First-principles data

At the r2SCAN+rVV10 level, a cubic MgO (100) slab model (rock salt, Fm-3m, 7 cation layers, no substrate) (p(3×3), clean surfaces, 1 Sr on Mg sites per 79 Å², dopants in the top cation layer) (remark: not checked against measurements) shows a mean change on doping in the bond vectors of cation layer 7, counted from the face near the dopants of 0.00 Å.